Calculated properties

Formula & Symmetry & Method & Theoretical band gap E$_{g}$ [eV] \\
\hline
W$_{2}$SeSI$_{2}$ & Imm2 & hybrid DFT (HSE06) & 2.00 \\